DFT results

ZrSiO4 (I41/amd), P on Si's site next to a vacancy of O, charge 0, spin 1/2, about Cs symmetry, nucleus: Zr with 7 O at 2.12 to 2.28 Å, 3.67 Å from the atom with the most spin / DD-PBE0 on HSE06 geometries / N↑ − N↓ in the atom's Voronoi cell: 0.149 electrons